Computed values

formula  system  theory  remark  adsorption energy before reaction (negative if bound) [eV]  reaction energy (from the separated reactants to the separated products) [eV]  reaction energy (from the separated reactants to the adsorbed products, before desorption) [eV]  desorption energy of the gaseous product [eV]
H-covered Si(001)-2×1, with one C atom just under the site  reaction PH3(g) + H* → PH2* + H2(g) (exchange with a surface group; the two bonds swap partners) at a surface Si atom, 2.36 nm² cell  ωB97M-V//r2SCAN+rVV10  not checked against measurements  -0.27  -0.18  -0.22  0.05